{"compound": "Ta₃Zr–amorphous Al₂O₃ interface", "method": "r²SCAN", "remark": "a learned potential made the glass", "work function of the parted electrode [eV]": 3.510, "unrelaxed work of separation [J/m²]": 3.335}
{"compound": "crystalline HfYN₂–amorphous HfO₂ interface, interfacial oxygen 7 nm⁻²", "method": "r²SCAN", "remark": "a learned potential made the glass", "work function of the parted electrode [eV]": 4.702}